Simulation summary

Within r2SCAN+rVV10, Mg2TeS(001) [#122] (a half-occupied layer of Mg termination above TeS) is found to have an energy of occupied surface states above the valence band maximum of 0.24 eV, an onset of empty surface states below the bulk CB edge of 0.18 eV and a direction-averaged surface stress (tensile positive) of -0.3 N/m.
PtHg2(111) [#123] (PtHg2 termination above PtHg2) was studied in r2SCAN, where its work function φ equals 4.50 eV.
Within r2SCAN, Ba3CaIr2O9(001) [#15] (a half-occupied layer of BaO3 termination above Ir, BaO3, Ca, BaO3, Ir, BaO3 and Ir) is found to have a work function φ of 3.94 eV.
The (001) surface of C14H12CdN8S2 [P-1] (ending in H over N, from the bulk band edges) was studied in HSE06, where its IP equals 6.43 eV.